{"formula": "TiHfCN", "sg": "R3m", "xc": "r²SCAN", "DOS within ~0.2 eV of EF [states/eV per atom]": 0.294, "mean Fermi speed [10⁵ m/s]": 6.783}
{"formula": "Cu3Au-type InLa₃ (111)", "case": "5.9 Å thick film", "xc": "PBE", "DOS within ~0.2 eV of EF [states/eV per atom]": 1.389}
{"formula": "Hf₃S₅Te", "sg": "Cm, No. 8", "case": "sheet, 2L", "xc": "PBE+D3(BJ)", "remark": "doubtful", "DOS within ~0.2 eV of EF [states/eV per atom]": 0.108}
{"formula": "Te", "case": "(001) film, ~10 Å thick, outermost Te replaced by Se", "xc": "WC", "remark": "doubtful", "DOS within ~0.2 eV of EF [states/eV per atom]": 0.712}
{"formula": "LiFeSSe", "sg": "P3m1", "case": "(11-20) surface, 8.8 Å film", "xc": "LDA", "remark": "doubtful", "DOS within ~0.2 eV of EF [states/eV per atom]": 0.740}
{"formula": "hcp Pb", "sg": "P63/mmc", "xc": "PBE", "DOS within ~0.2 eV of EF [states/eV per atom]": 0.594, "mean Fermi speed [10⁵ m/s]": 9.980}
{"formula": "PdTa₂Se₆", "sg": "C2/m, No. 12", "xc": "rev-vdW-DF2", "DOS within ~0.2 eV of EF [states/eV per atom]": 0.167}
{"formula": "InNiPdSb", "sg": "Pmn2₁, No. 31", "xc": "r2SCAN+rVV10", "DOS within ~0.2 eV of EF [states/eV per atom]": 0.334}
{"formula": "Al₃Ag₂", "case": "(001) film, ca. 10 Å thick, in the ordered crystal's own setting, outermost Al sites occupied by Sn", "xc": "PBE", "DOS within ~0.2 eV of EF [states/eV per atom]": 0.337}
{"formula": "MoTa", "case": "(010) film, slab thickness ca. 9 Å, Miller indices {110} in the underlying cubic lattice, W substitution at the outermost Ta positions", "xc": "LDA", "DOS within ~0.2 eV of EF [states/eV per atom]": 0.762}
{"formula": "Pd2AuSn2", "sg": "P3m1", "case": "(11-20) surface, 4.4 Å film", "xc": "PBEsol", "remark": "doubtful", "DOS within ~0.2 eV of EF [states/eV per atom]": 0.508}
{"formula": "Al₂RhOs (110)", "sg": "Fm3̄m, No. 225", "case": "8.4 Å thick film", "xc": "PBE", "DOS within ~0.2 eV of EF [states/eV per atom]": 0.574}
{"formula": "1T-TaS₂", "sg": "P3̄m1, No. 164", "case": "sheet, 4L", "xc": "SCAN", "DOS within ~0.2 eV of EF [states/eV per atom]": 0.470}
{"formula": "SnVS₄", "sg": "C2/m, No. 12", "case": "sheet, 1L", "xc": "rVV10", "DOS within ~0.2 eV of EF [states/eV per atom]": 0.449, "spin polarization ratio near the Fermi energy [%]": 72.90, "largest single-site spin moment (m_max) [Bohr magnetons]": 0.759}
{"formula": "BiAs", "case": "(100) film, with a thickness of about 11 Å", "xc": "r²SCAN", "DOS within ~0.2 eV of EF [states/eV per atom]": 0.105}
{"formula": "hexagonal close-packed Lu (0001)", "case": "21.9 Å thick film", "xc": "WC", "DOS within ~0.2 eV of EF [states/eV per atom]": 2.031}
{"formula": "RuCoSi2", "sg": "P4/mmm", "case": "(110) surface, 6.2 Å film", "xc": "PBE", "DOS within ~0.2 eV of EF [states/eV per atom]": 0.432}
{"formula": "CoB", "sg": "Pnma", "case": "(010) surface, 9.1 Å film", "xc": "LDA", "remark": "doubtful", "DOS within ~0.2 eV of EF [states/eV per atom]": 0.280}
{"formula": "NiSi", "case": "(100) film, with a thickness of about 10 Å", "xc": "revPBE", "DOS within ~0.2 eV of EF [states/eV per atom]": 0.409}
{"formula": "YB₄ (100)", "sg": "P4/mbm, No. 127", "case": "3.5 Å thick film", "xc": "PBE", "DOS within ~0.2 eV of EF [states/eV per atom]": 0.339}
{"formula": "Sn₂CuAu", "sg": "P3̄m1, No. 164", "xc": "LDA", "DOS within ~0.2 eV of EF [states/eV per atom]": 0.339, "mean Fermi speed [10⁵ m/s]": 11.41}
{"formula": "InAgTe₂ (112̄0)", "sg": "R3̄m, No. 166", "case": "8.4 Å thick film", "xc": "r²SCAN", "DOS within ~0.2 eV of EF [states/eV per atom]": 0.243}
{"formula": "Ga₃NSb₂ (100)", "sg": "I4̄m2, No. 119", "case": "5.8 Å thick film", "xc": "RPBE", "DOS within ~0.2 eV of EF [states/eV per atom]": 0.220}
{"formula": "CaNiPI", "sg": "R3m", "case": "sheet, 1 layer", "xc": "PBE+D3(BJ)", "DOS within ~0.2 eV of EF [states/eV per atom]": 0.818}